HfO₂ [No. 137] by r²SCAN+D3(BJ)-ATM → calculated widest gap near the Fermi level 5.265 eV, calculated gap between filled and empty levels 5.265 eV [lab value: HfO2 (amorphous): band gap 5.7 eV (electron energy loss spectroscopy)]
TaMoTe4, Sb substituting for Te (site 2 of 4) in a sheet, 1 in 24 by PBEsol → density of states within about 0.4 eV of the Fermi level 0.378 states/eV per atom